Calculated properties

compound  system  method  remark  stable charge state across the a-In$_3$GaZn$_2$O$_8$ band gap [e]
F-decorated O vacancy near the interface of amorphous Al$_2$O$_3$ on amorphous In$_3$GaZn$_2$O$_8$  0.4 Å into the amorphous In3GaZn2O8 from interface 1  HSE  one site in one model; shallow levels aren't counted  1